Computed values

Q: What does r2SCAN+rVV10 give for the reaction Hf(NMe2)4 → Hf(NMe2)3* + NMe2* (Hf(NMe2)4 = tetrakis(dimethylamido)hafnium) at a full inhibitor layer of (dimethylamino)dimethyl(octyl)silane (bound by SiMe2(nOct)(NMe2) → SiC11H26N* + CH3*; 1.3 per nm²) on clean tungsten (110) surface (1.48 nm² cell) (remark: an unconfirmed saddle; the inhibitors move aside, over an unknown barrier)?
A: The length of the reacting Hf–N bond in the transition-state structure is 3.49 angstrom and the length of the reacting N–W bond in the transition-state structure is 2.11 angstrom.

Q: What does r2SCAN+rVV10 give for tricarbonyl(trimethylenemethane)ruthenium adsorbed on a full inhibitor layer of CF3C2H4SH (bound by CF3C2H4SH → C3H4SF3* + ½ H2; 5.7 per nm²), less one molecule per cell, on bare Ru(0001) (1.57 nm² cell) (remark: not checked against measurements; the reference layer relaxed to a lower form)?
A: The molecular ΔE_ads (negative for binding) is -0.70 eV.

Task: estimate the ωB97M-V//r2SCAN+rVV10 result for the reaction O-H* + HfCl4 → O-HfCl3* + HCl at a full inhibitor layer of butyltrihydroxysilane (bound by Si(nBu)(OH)3 + OH* → SiC4H11O3* + H2O; 4.2 per nm²), less one molecule per cell, on amorphous HfO2 with 6.7 OH per nm² (1.19 nm² cell) (remark: not checked against measurements; from a constrained structure, not a true saddle; one patch of a glass that a learned potential made; the reference layer relaxed to a lower form).
Answer: saddle-point energy relative to the isolated reactants -0.83 eV, activation energy Ea referenced to the adsorbed state 0.94 eV and ΔETS, inhibited minus uninhibited surface, each at its best site 0.77 eV

Q: What does r2SCAN+rVV10 give for H2 adsorbed on TiN(111), with a full layer of O in the places of the next N, and H on one O in three, carrying the product of O-H* + CoCp2 → O-Co(C5H5)* + CpH (0.93 nm² cell) (remark: not checked against measurements; the precursor's own reaction is doubtful)?
A: The molecular ΔE_ads (negative for binding) is -0.10 eV.

Task: estimate the rev-vdW-DF2//r2SCAN+rVV10 result for the reaction O-H* + Ta(NtBu)(NMe2)3 → O-Ta(NtBu)(NMe2)2* + HNMe2 (Ta(NtBu)(NMe2)3 = (tert-butylimido)tris(dimethylamido)tantalum) at a full inhibitor layer of (dimethylamino)trimethylsilane (bound by SiMe3(NMe2) + H* → SiC3H9* + C2H7N; 2.8 per nm²), less one molecule per cell, on amorphous SiO2 film surface with an areal OH density of 4.1/nm² (1.45 nm² cell) (remark: not checked against measurements; includes a rearrangement of the surface; one patch of a glass that a learned potential made; the slab has a lower form).
Answer: ΔETS, inhibited minus uninhibited surface, each at its best site 0.58 eV

Task: estimate the transition-state theory on optB88-vdW//r2SCAN+rVV10 result for tricarbonyl(trimethylenemethane)ruthenium adsorbed on a full inhibitor layer of 1,2,4-triazole (bound by triazole → C2H2N3* + ½ H2; 5.4 per nm²) on clean copper (111) surface (1.48 nm² cell, gas at 10 Pa) (remark: not checked against measurements; with estimated vibrations).
Answer: log10 θeq of the intact molecule at 250 °C, neglecting reactions -8.9